Calculated properties

We ran GGA-PBEsol on CoCu3 (space group C2/c) and found that its average DOS within approximately ±0.2 eV of the Fermi level is 0.756 states/eV per atom, its near-EF spin polarization is -53.56 % and its maximum local spin moment is 1.470 Bohr magnetons.
When a FeB-type TiSi(100) slab (slab thickness = 16.3 Å) is calculated with r²SCAN, the average DOS within approximately ±0.2 eV of the Fermi level is 0.456 states/eV per atom.